{"formula": "aqueous [Cu(C2H7NO)(H2O)4]²⁺", "case": "octahedral, doublet, ligand bound by 1 alcohol OH and 1 amine N, protonated at coordinated alcohol O; ligand, in any protonation state: ethanolamine", "xc": "B3LYP-D4/C-PCM with 12 explicit outer waters", "mean bond length from Cu to the ligand's amine N [Å]": 2.009, "mean bond length from Cu to the ligand's alcohol OH [Å]": 2.110, "mean bond length from Cu to water [Å]": 2.219, "number of hydrogen bonds donated to the outer waters": 10, "number of hydrogen bonds accepted from the outer waters": 4}
{"formula": "[Cu(NH₂OH)(OH)]⁰(aq)", "case": "linear, singlet, ligand bound by 1 amine N, protonated at O on N; ligand, in any protonation state: hydroxylamine", "xc": "B3LYP-D4/C-PCM with 12 explicit outer waters", "mean bond length from Cu to the ligand's amine N [Å]": 1.921, "mean bond length from Cu to hydroxide [Å]": 1.852, "number of hydrogen bonds donated to the outer waters": 3, "number of hydrogen bonds accepted from the outer waters": 3}
{"formula": "Cu(C₂H₈N₂)(OH)(H₂O)₂⁺ (aq)", "case": "square pyramidal, doublet, ligand bound by 2 amine N; ligand, in any protonation state: ethylenediamine", "xc": "B3LYP-D4/C-PCM with 12 explicit outer waters", "mean bond length from Cu to the ligand's amine N [Å]": 2.037, "mean bond length from Cu to hydroxide [Å]": 1.954, "mean bond length from Cu to water [Å]": 2.231, "number of hydrogen bonds donated to the outer waters": 8, "number of hydrogen bonds accepted from the outer waters": 4}
{"formula": "aqueous [Cu(C3H6NO2)(H2O)]", "case": "T-shaped, singlet, ligand bound by 1 amine N and 1 carboxyl O; ligand, in any protonation state: L-alaninate", "xc": "B3LYP-D4/C-PCM with 12 explicit outer waters", "mean bond length from Cu to the ligand's amine N [Å]": 1.950, "mean bond length from Cu to the ligand's carboxyl O [Å]": 2.371, "mean bond length from Cu to water [Å]": 1.928, "number of hydrogen bonds donated to the outer waters": 3, "number of hydrogen bonds accepted from the outer waters": 4}